Cs2AuPCl6 (P4/mmm) by r2SCAN+D3(BJ) -> energy of formation -1.26 eV per atom
CTa2 (P-3m1), in the unit cell of CV2 by GGA-PBE -> density of states within about 0.2 eV of the Fermi level 0.369 states/eV per atom, mean Fermi velocity 5.171 10⁵ m/s
MgZnSSe (P3m1), +2% biaxial strain parallel to (0001) by GGA-PBE -> computed band gap 1.61 eV
Ca2TiReO6 (Fm-3m) by GGA-PBEsol -> volume 11.5 Å³ per atom